Relaxed structures from a DFT study of the aqueous equilibrium [Fe(C2H3N3)2(H2O)4]³⁺ ⇌ [Fe(C2H3N3)2(OH)(H2O)3]²⁺ + H⁺; ligand, in any protonation state: 1,2,4-triazole

They can include metastable forms and fragments. Learned potentials proposed many of the starting structures.

A dissolved species (4 C, 1 Fe, 13 H, 6 N and 4 O atoms, charge +2, sextet), relaxed in B3LYP-D4 in a continuum of water:
28
pbc="F F F"
Fe -0.313 0.743 -0.846
C -1.892 -3.093 -0.32
N -0.732 -3.344 0.347
C -0.019 -2.198 0.323
N -0.717 -1.291 -0.33
N -1.897 -1.851 -0.737
H -2.682 -3.826 -0.473
H 0.962 -2.063 0.772
C 2.31 0.956 2.382
N 3.252 0.694 1.433
C 2.599 0.591 0.26
N 1.313 0.783 0.488
N 1.127 1.012 1.824
H 2.53 1.095 3.439
H 3.059 0.384 -0.704
O -0.383 2.838 -1.086
O -1.419 1.303 0.964
O -2.217 0.593 -1.763
O 0.71 0.47 -2.347
H -0.453 -4.225 0.783
H 4.259 0.595 1.579
H -1.137 3.309 -0.693
H -0.278 3.18 -1.989
H -2.129 0.694 1.225
H -0.748 1.271 1.687
H -2.894 1.201 -1.422
H -2.532 -0.326 -1.562
H 0.32 0.506 -3.235

A dissolved species (4 C, 1 Fe, 11 H, 6 N and 3 O atoms, charge +2, sextet), relaxed in B3LYP-D4 in a continuum of water:
25
pbc="F F F"
Fe 0.582 0.693 -0.417
C 0.419 -3.027 -2.18
N 1.401 -3.335 -1.286
C 1.635 -2.223 -0.566
N 0.827 -1.274 -1.007
N 0.061 -1.778 -2.025
H 0.009 -3.728 -2.904
H 2.361 -2.13 0.237
C -1.608 1.596 2.953
N -2.61 1.834 2.059
C -2.105 1.595 0.836
N -0.843 1.227 0.98
N -0.528 1.228 2.314
H -1.712 1.702 4.031
H -2.647 1.688 -0.102
O 1.687 1.89 -1.201
O -0.943 0.682 -1.86
O 1.736 0.28 1.285
H 1.87 -4.237 -1.178
H -3.563 2.134 2.274
H 1.922 2.73 -0.771
H -0.908 -0.208 -2.294
H -0.849 1.347 -2.563
H 1.211 0.582 2.068
H 2.596 0.733 1.32

A dissolved species (4 C, 1 Fe, 13 H, 6 N and 4 O atoms, charge +2, sextet), relaxed in B3LYP-D4 in a continuum of water:
28
pbc="F F F"
Fe -0.032 0.318 -0.273
C 0.093 -3.347 -2.291
N -0.249 -2.583 -3.366
C -0.344 -1.314 -2.92
N -0.072 -1.308 -1.63
N 0.204 -2.588 -1.23
H 0.247 -4.424 -2.331
H -0.603 -0.45 -3.528
C -1.029 2.281 3.285
N 0.222 2.81 3.195
C 0.781 2.289 2.082
N -0.093 1.479 1.522
N -1.235 1.471 2.276
H -1.734 2.51 4.081
H 1.783 2.508 1.72
O -0.443 1.613 -1.511
O 2.033 0.676 -0.445
O -2.027 -0.101 0.275
O 0.677 -1.268 1.052
H 0.244 2.112 -1.98
H 0.59 -2.105 0.535
H 2.361 0.962 -1.314
H -2.253 -1.038 0.4
H 0.656 3.471 3.842
H -0.404 -2.905 -4.323
H 0.162 -1.388 1.866
H -2.162 0.345 1.151
H 2.628 -0.03 -0.14

A dissolved species (4 C, 1 Fe, 13 H, 6 N and 4 O atoms, charge +2, sextet), relaxed in B3LYP-D4 in a continuum of water:
28
pbc="F F F"
Fe 0.071 0.319 -0.275
C -0.89 -2.849 -2.835
N 0.414 -2.77 -3.215
C 0.97 -1.783 -2.48
N 0.043 -1.285 -1.689
N -1.131 -1.953 -1.908
H -1.608 -3.554 -3.249
H 2.008 -1.463 -2.541
C -0.074 1.799 3.639
N -0.291 2.988 3.009
C -0.278 2.729 1.686
N -0.063 1.438 1.52
N 0.066 0.849 2.749
H -0.028 1.68 4.72
H -0.422 3.465 0.898
O -0.186 1.739 -1.416
O 2.148 0.467 -0.468
O -1.976 -0.202 -0.073
O 0.564 -1.249 1.159
H -1.085 2.035 -1.632
H 0.032 -2.061 1.115
H 2.511 1.345 -0.674
H -2.107 -0.975 -0.681
H -0.436 3.898 3.45
H 0.884 -3.345 -3.916
H 0.413 -0.858 2.053
H -2.248 -0.497 0.812
H 2.699 0.095 0.241

A dissolved species (4 C, 1 Fe, 11 H, 6 N and 3 O atoms, charge +2, sextet), relaxed in B3LYP-D4 in a continuum of water:
25
pbc="F F F"
Fe -0.431 -0.786 0.161
C -2.558 1.939 -2.087
N -2.888 2.468 -0.875
C -2.277 1.714 0.057
N -1.603 0.763 -0.564
N -1.779 0.902 -1.916
H -2.9 2.336 -3.041
H -2.334 1.87 1.132
C 3.386 -0.379 1.658
N 3.763 -0.798 0.417
C 2.633 -0.995 -0.286
N 1.608 -0.708 0.499
N 2.081 -0.32 1.725
H 4.082 -0.135 2.458
H 2.581 -1.33 -1.319
O -0.526 0.107 2.052
O -1.318 -2.321 0.517
O -0.04 -1.112 -1.866
H -3.483 3.281 -0.702
H 4.718 -0.936 0.08
H 0.396 0.099 2.417
H -1.099 -0.335 2.702
H -1.166 -2.815 1.342
H -0.629 -0.497 -2.372
H -0.214 -2.013 -2.189

A dissolved species (4 C, 1 Fe, 13 H, 6 N and 4 O atoms, charge +2, sextet), relaxed in B3LYP-D4 in a continuum of water:
28
pbc="F F F"
Fe -0.865 -0.5 0.399
C 1.53 -0.91 -2.993
N 0.617 -0.066 -3.552
C -0.287 0.211 -2.591
N 0.064 -0.435 -1.497
N 1.208 -1.144 -1.745
H 2.39 -1.316 -3.522
H -1.154 0.857 -2.709
C 1.89 2.101 2.124
N 0.994 3.06 1.757
C -0.021 2.42 1.141
N 0.251 1.129 1.136
N 1.454 0.923 1.754
H 2.823 2.306 2.646
H -0.907 2.895 0.726
O 0.919 -1.642 0.924
O -1.679 -2.384 -0.211
O -1.404 -0.994 2.393
O -2.37 0.466 -0.004
H 0.616 0.289 -4.51
H 1.072 4.066 1.915
H 1.384 -1.771 0.064
H 1.475 -0.996 1.417
H -1.034 -3.107 -0.297
H -2.381 -2.726 0.369
H -1.1 -1.855 2.726
H -2.354 -0.945 2.594
H -3.131 0.068 -0.454

A dissolved species (4 C, 1 Fe, 13 H, 6 N and 4 O atoms, charge +2, sextet), relaxed in B3LYP-D4 in a continuum of water:
28
pbc="F F F"
Fe 0.808 0.562 0.156
C -2.059 1.727 -0.214
N -1.02 1.038 -0.777
C -1.443 0.733 -2.006
N -2.673 1.223 -2.152
N -3.083 1.856 -1.029
H -2.039 2.123 0.799
H -0.897 0.182 -2.767
C -0.581 -1.416 2.141
N -0.934 -2.715 2.208
C -0.519 -3.291 1.045
N 0.065 -2.392 0.292
N 0.024 -1.213 0.986
H -0.768 -0.671 2.911
H -0.66 -4.342 0.799
O 0.568 1.561 1.678
O 1.168 -0.747 -1.538
O 2.797 0.019 0.685
O 1.706 2.055 -1.079
H -3.274 1.165 -2.975
H -1.417 -3.175 2.982
H 0.783 2.506 1.7
H 0.924 -1.653 -1.235
H 2.075 -0.798 -1.88
H 3.433 -0.18 -0.022
H 3.244 0.631 1.293
H 2.588 2.347 -0.793
H 1.186 2.866 -1.208

A dissolved species with 12 outer waters (4 C, 1 Fe, 37 H, 6 N and 16 O atoms, charge +2, sextet), relaxed in B3LYP-D4 in a continuum of water:
64
pbc="F F F"
Fe 0.131 0.529 0.227
C -2.573 1.754 -0.756
N -1.633 0.78 -0.94
C -2.06 0.107 -2.011
N -3.196 0.657 -2.435
N -3.538 1.706 -1.652
H -2.527 2.489 0.044
H -1.578 -0.748 -2.478
C -1.307 -1.583 2.115
N -1.747 -2.856 2.078
C -1.382 -3.343 0.863
N -0.748 -2.42 0.18
N -0.7 -1.307 0.975
H -1.428 -0.902 2.955
H -1.592 -4.355 0.521
O -0.402 1.569 1.668
O 0.771 -0.87 -1.362
O 2.023 0.141 1.026
O 0.864 2.103 -0.88
H -3.786 0.373 -3.248
H -2.262 -3.367 2.844
H -0.52 1.237 2.588
H 0.273 -1.698 -1.151
H 1.736 -1.101 -1.256
H 2.649 -0.322 0.411
H 2.504 0.938 1.377
H 1.83 2.337 -0.907
H 0.478 2.319 -1.775
O 3.372 -1.112 -0.915
H 3.92 -1.933 -0.928
H 3.692 -0.511 -1.635
O 3.827 0.751 -2.838
H 3.731 1.501 -2.213
H 2.947 0.653 -3.263
O -0.741 0.796 4.319
H -1.009 1.571 4.837
H 0.094 0.511 4.723
O 3.476 2.748 -0.899
H 3.602 2.672 0.079
H 3.642 3.678 -1.117
O 3.276 2.392 1.785
H 3.909 2.441 2.517
H 2.516 2.995 2.015
O 1.022 3.791 2.192
H 0.892 4.446 1.489
H 0.438 3.023 1.946
O -3.109 -4.174 4.041
H -3.831 -3.601 4.4
H -2.561 -4.404 4.807
O -0.044 2.62 -3.332
H -1.009 2.562 -3.409
H 0.301 1.767 -3.693
O -4.823 -0.036 -4.577
H -5.082 -0.971 -4.597
H -4.421 0.124 -5.446
O 4.9 -3.394 -0.944
H 5.323 -3.576 -0.09
H 4.386 -4.194 -1.136
O -5.118 -2.554 4.992
H -5.007 -1.632 4.709
H -5.992 -2.808 4.655
O 1.2 0.265 -3.844
H 0.92 -0.247 -3.05
H 1.084 -0.329 -4.601

A dissolved species with 12 outer waters (4 C, 1 Fe, 37 H, 6 N and 16 O atoms, charge +2, sextet), relaxed in B3LYP-D4 in a continuum of water:
64
pbc="F F F"
Fe 0.027 0.342 -1.194
C -1.437 -3.378 0.105
N -0.133 -3.664 0.36
C 0.562 -2.561 0.014
N -0.28 -1.646 -0.426
N -1.546 -2.159 -0.372
H -2.259 -4.07 0.275
H 1.641 -2.456 0.092
C 3.336 0.418 1.408
N 3.976 0.82 0.278
C 3.039 0.845 -0.688
N 1.879 0.481 -0.169
N 2.065 0.21 1.158
H 3.822 0.291 2.374
H 3.214 1.123 -1.725
O -0.077 2.317 -1.794
O -0.826 0.989 0.616
O -1.994 0.025 -1.881
O 0.851 -0.188 -2.776
H 0.26 -4.561 0.749
H 4.992 1.059 0.176
H -0.756 2.918 -1.391
H -0.129 2.448 -2.785
H -1.751 0.742 0.862
H -0.681 1.894 0.98
H -2.648 0.732 -1.617
H -2.275 -0.806 -1.426
H 0.308 -0.183 -3.584
O -2.616 2.274 3.475
H -2.991 1.666 2.803
H -1.975 1.723 3.989
O -3.416 0.626 1.323
H -3.813 -0.257 1.35
H -3.746 1.051 0.497
O -0.274 2.553 -4.443
H -0.774 1.721 -4.633
H -0.862 3.275 -4.713
O -0.656 0.865 4.786
H -0.309 0.189 4.148
H -0.91 0.362 5.574
O 2.687 -6.994 -0.455
H 2.928 -7.922 -0.309
H 3.534 -6.52 -0.448
O -3.707 1.911 -1.071
H -4.481 2.155 -1.6
H -3.173 2.736 -0.946
O 0.861 -6.008 1.346
H 1.554 -6.378 0.745
H 1.294 -5.914 2.209
O -0.897 3.451 1.784
H -1.524 3.125 2.489
H -0.186 3.93 2.235
O -1.462 0.101 -4.6
H -2.115 -0.23 -5.235
H -1.858 -0.011 -3.707
O -1.932 3.911 -0.647
H -2.013 4.836 -0.921
H -1.597 3.915 0.286
O 0.269 -0.967 2.98
H 0.848 -0.53 2.304
H -0.513 -1.254 2.484
O 6.662 1.429 0.076
H 7.141 0.865 -0.552
H 6.84 2.335 -0.223
